Calculated properties

We ran RPBE//r²SCAN+rVV10 on the reaction H* + H* → H2(g) (recombinative desorption) at two top atoms that surface each other across a trough (Ge-H and Ge-H) on H-covered Ge(110) (1.36 nm² cell) (remark: r2SCAN+rVV10 missed its lab check on barriers) and found that its activation energy is 1.50 eV and its activation energy of the reverse reaction starting from the adsorbed products is 0.23 eV.

When the reaction O-AlEt2* → O-Al(CH2CH2)* + C2H6 (hydrogen transfer between ligands; following O-H* + AlEt3 → O-AlEt2* + C2H6; the grafted Al is bonded to one O and one OH of the surface) on α-cristobalite SiO2(101) with single silanols (one OH per surface Si) at 4.9 per nm² (1.63 nm² surface cell) is calculated with RPBE//r²SCAN+rVV10 (remark: not checked against measurements; a lower path may exist), the activation energy is 2.99 eV and the activation energy of the reverse reaction starting from the adsorbed products is 1.58 eV.

We ran HSE06-D3(BJ)//r²SCAN+rVV10 on the reaction Zn (adatom) + In (top layer) → Zn (top layer) + In (adatom) (an adatom's exchange into the top layer) on InAs(110) clean surface (1.57 nm² surface cell) (remark: not checked against measurements) and found that its activation energy is 1.02 eV and its reverse barrier is 1.32 eV.

When the etch step (*N)2(*NH)Si(NH2) + HBr(g) → (*N)2(*NH)SiBr + NH3(g) (HBr replacing NH2) on β-Si3N4(0001) with surface densities of 6.0 NH2/nm² and 6.0 NH/nm² (1.50 nm² surface cell) is calculated with r²SCAN+rVV10 (remark: this method missed its lab check on barriers; a higher saddle may lie on the way; the saddle covers only a later part of the step), the barrier height measured from the initial state of the reaction path is 1.90 eV and the energy of the TS referenced to the separated reactants is 0.71 eV.

When the reaction O-H* + ZrCp(NMe2)3 → O-Zr(C5H5)(NMe2)2* + HNMe2 (first ligand exchange) on hydroxylated monoclinic ZrO2(001), with 7.5 bridging OH per nm² (1.07 nm² cell) is calculated with ωB97M-V//r²SCAN+rVV10 (remark: r2SCAN+rVV10 missed its lab check on barriers), the forward reaction barrier from the adsorbed state is 0.20 eV, the apparent barrier referenced to separated reactants is -1.34 eV and the activation energy of the reverse reaction starting from the adsorbed products is 0.32 eV.

We ran RPBE//r²SCAN+rVV10 on the etch step (*Si)3Si• + COF2(g) → (*Si)3SiF + COF(g) (the dangling bond taking F from COF2) on Si(111) with a monolayer of H (one on each outermost Si atom) (1.15 nm² surface cell) (remark: r2SCAN+rVV10 missed its lab check on barriers; a lower path may exist; semilocal DFT tends to lower or remove radicals' barriers) and found that its ΔE‡ relative to the adsorbed reactants is 1.01 eV, its ΔE‡ measured from the separated reactants is 1.09 eV, its reverse barrier height measured from the adsorbed product state is 1.51 eV and its overall energy barrier (largest increase from any state to a subsequent one, including desorption) is 1.09 eV.

We ran rev-vdW-DF2//r²SCAN+rVV10 on the etch step (*Ge)2(*SiF)GeF + HF(g) → (*Ge)2GeF2 + *SiHF (HF breaking the Ge-Si dimer bond) on Si0.5Ge0.5(100)-(2×1), with one F on each dimer atom (1.22 nm² cell) (remark: r2SCAN+rVV10 missed its lab check on barriers; one random arrangement of the alloy) and found that its intrinsic barrier from the adsorbed state is 1.40 eV, its energy of the TS referenced to the separated reactants is 1.05 eV and its reverse barrier is 1.76 eV.

We ran r²SCAN+rVV10 on the reaction InMe3 → InC2H6* + CH3* (InMe3 = trimethylindium) on amorphous Al2O3 surface bearing 7.2 OH groups per nm² (1.11 nm² supercell) (remark: this method missed its lab check on barriers; includes a surface proton's move; one patch of a glass that a learned potential made; the slab has a lower form) and found that its transition-state energy relative to the adsorbed state is 0.37 eV.

When the reaction O-H* + Ru(EtCp)2 → O-Ru(EtCp)* + EtCpH (Ru(EtCp)2 = bis(ethylcyclopentadienyl)ruthenium) on O-terminated TiN(111) with 1 ML O on the sites of the next N layer and H on 1/3 of the O atoms (0.93 nm² supercell) is calculated with RPBE//r²SCAN+rVV10 (remark: r2SCAN+rVV10 missed its lab check on barriers; a higher saddle may lie on the way; crowded by its periodic images; the path was followed in a higher electronic state; the saddle covers only part of the step), the transition-state energy relative to the adsorbed state is 2.42 eV and the transition-state energy referenced to the reactants at infinite separation is 2.69 eV.

We ran HSE06-D3(BJ)//r²SCAN+rVV10 on the reaction O-H* + Ru(EtCp)(dmpd) → O-Ru(dmpd)* + EtCpH (Ru(EtCp)(dmpd) = (2,4-dimethylpentadienyl)(ethylcyclopentadienyl)ruthenium) on amorphous Ta2O5 surface bearing 4.7 OH groups per nm² (1.27 nm² supercell) (remark: r2SCAN+rVV10 missed its lab check on barriers; one patch of a glass that a learned potential made; the saddle may be that of another motion; the slab has a lower form) and found that its transition-state energy relative to the adsorbed state is 1.64 eV and its transition-state energy referenced to the reactants at infinite separation is -0.04 eV.

When the ligand transfer F* + AlCl3 → Cl* + AlFCl2, which hands Cl to a top Hf atom (originally bonded to 5 F and 3 O) on F-covered monoclinic HfO2(-111), 18.3 F atoms/nm² (1.31 nm² surface cell) is calculated with rev-vdW-DF2//r²SCAN+rVV10 (remark: r2SCAN+rVV10 missed its lab check on barriers; no saddle was found; other bonds change too; the starting site has a lower form; the surface is metastable, as it has a lower form), the intrinsic barrier from the adsorbed state is 1.28 eV.

When the reaction H2 → H* + H* on H-terminated Co(0001) with one H atom in every fcc hollow (0.84 nm² supercell) is calculated with rev-vdW-DF2//r²SCAN+rVV10 (remark: r2SCAN+rVV10 missed its lab check on barriers), the transition-state energy relative to the adsorbed state is 1.39 eV and the transition-state energy referenced to the reactants at infinite separation is 1.34 eV.

When the reaction H* + H* → H2(g) (recombinative desorption) at an atom of a step's edge and the lower terrace's nearest (C-H and Si-H) on stepped H-terminated 4H-SiC(0001) surface with bilayer-high steps (2.62 nm² surface cell) is calculated with rev-vdW-DF2//r²SCAN+rVV10 (remark: r2SCAN+rVV10 missed its lab check on barriers), the activation energy is 3.74 eV and the activation energy of the reverse reaction starting from the adsorbed products is 0.21 eV.

We ran PBE0-D3(BJ) on r²SCAN+rVV10 geometries on the reaction Si-H + H2O → Si-OH + H2 of one molecule with one Si-H bond in hydrogenated amorphous silicon carbide (a-SiC:H, 42 at.% H, Si40C44H60 cell) (for the bond with the lowest-lying transition state identified) (remark: barely checked against measurements; the glass is a bond-switching model; probably about 0.2 eV too low, to judge by coupled cluster on molecules) and found that its barrier height from the molecule's lowest-energy configuration adjacent to the bond is 1.50 eV.

We ran RPBE//r²SCAN+rVV10 on the reaction F* + H* → HF (ligand's removal by adsorbed hydrogen; following HF → F* + H*) on bare Mo(110) (1.12 nm² cell) (remark: not checked against measurements) and found that its activation energy is 1.62 eV, its activation energy of the reverse reaction starting from the adsorbed products is 0.16 eV and its overall energy barrier including desorption (largest rise from any state to a later one) is 1.62 eV.

When the reaction Cl* + H* → HCl (ligand's removal by adsorbed hydrogen; following HCl → Cl* + H*) on bare Ru(0001) (1.01 nm² cell) is calculated with r²SCAN+rVV10 (remark: not checked against measurements), the activation energy is 2.17 eV, the activation energy of the reverse reaction starting from the adsorbed products is 0.01 eV and the overall energy barrier including desorption (largest rise from any state to a later one) is 2.62 eV.

When the etch step *WOCl2 + *Cl → WOCl3(g) (the W is an adatom, and takes Cl from the terrace) on W(110) with 0.9 Cl per nm² on its terrace (1.13 nm² cell) is calculated with rev-vdW-DF2//r²SCAN+rVV10 (remark: not checked against measurements; a higher saddle may lie on the way), the activation energy is 1.06 eV and the E_a,rev (from the adsorbed products) is 0.11 eV.

We ran r²SCAN+rVV10 on the reaction SiMe2(NMe2)2 → C6H17N2Si* + H* (by C-H scission; SiMe2(NMe2)2 = bis(dimethylamino)dimethylsilane) on clean (111) surface of platinum (1.07 nm² supercell) (remark: this method missed its lab check on barriers; its electronic state is in doubt) and found that its transition-state energy relative to the adsorbed state is 0.60 eV and its transition-state energy referenced to the reactants at infinite separation is -1.48 eV.

We ran rev-vdW-DF2//r²SCAN+rVV10 on the etch step CF4(g) → CF3 (on 1 O and 1 Ti) + F (on 1 Ti) (CF4 breaking its C-F bond) on TiO2 (rutile, P4₂/mnm, clean (110) surface) (1.15 nm² surface cell) (remark: not checked against measurements; sensitive to the slab's thickness) and found that its intrinsic barrier from the adsorbed state is 2.25 eV, its energy of the TS referenced to the separated reactants is 1.98 eV, its reverse barrier is 3.54 eV and its E_a,overall (largest rise from any state to a later one) is 2.25 eV.

When the reaction O-H* + HfCl4 → O-HfCl3* + HCl (first ligand exchange) on amorphous InGaZnO4 with 6.9 OH groups per square nanometer (1.16 nm² surface cell) is calculated with HSE06-D3(BJ)//r²SCAN+rVV10 (remark: r2SCAN+rVV10 missed its lab check on barriers; a more strongly bound state lies off this path; one patch of a glass that a learned potential made), the forward reaction barrier from the adsorbed state is 1.12 eV and the overall energy barrier including desorption (largest rise from any state to a later one) is 1.34 eV.

When the ligand transfer O* + COCl2 → O-COCl* + Cl*, which hands Cl to a top Ga atom (originally bonded to 3 O) on bare β-Ga2O3(010) (1.37 nm² cell) is calculated with ωB97M-V//r²SCAN+rVV10 (remark: not checked against measurements; the surface is metastable, as it has a lower form), the intrinsic barrier from the adsorbed state is 0.38 eV, the energy of the TS referenced to the separated reactants is -0.63 eV, the reverse barrier is 2.46 eV and the E_a,overall (largest rise from any state to a later one) is 0.38 eV.

When the reaction Si-H + HBr → Si-Br + H2 of one molecule with one Si-H bond in hydrogenated amorphous silicon nitride (SiN:H) with 20% H (modelled as Si44N62H26) (at the bond with the lowest transition state found) is calculated with r²SCAN on r²SCAN+rVV10 geometries (remark: barely checked against measurements; the glass is a bond-switching model; probably about 0.2 eV too low, to judge by coupled cluster on molecules; the molecule may have easier ways to react), the barrier height from the molecule's lowest-energy configuration adjacent to the bond is 1.52 eV.

When the reaction O-H* + Ru(EtCp)(NC4H4) → O-Ru(EtCp)* + pyrrole (Ru(EtCp)(NC4H4) = (ethylcyclopentadienyl)(pyrrolyl)ruthenium) on Cu native-oxide surrogate, Cu2O(100) with 5.6 bridging OH per square nanometer (1.43 nm² supercell) is calculated with r²SCAN+rVV10 (remark: this method missed its lab check on barriers; a higher saddle may lie on the way), the transition-state energy relative to the adsorbed state is 1.32 eV and the transition-state energy referenced to the reactants at infinite separation is 0.15 eV.

We ran r²SCAN+rVV10 on the reaction O-H* + O-Hf(NEtMe)3* → (O)2Hf(NEtMe)2* + HNEtMe (later ligand exchange; following O-H* + Hf(NEtMe)4 → O-Hf(NEtMe)3* + HNEtMe; the grafted Hf is bonded to one O and one OH of the surface) on hydroxylated hexagonal La2O3(0001), with 10.0 OH per nm² (1.20 nm² cell) (remark: this method missed its lab check on barriers) and found that its activation energy is 0.24 eV, its activation energy of the reverse reaction starting from the adsorbed products is 0.77 eV and its overall energy barrier including desorption (largest rise from any state to a later one) is 0.86 eV.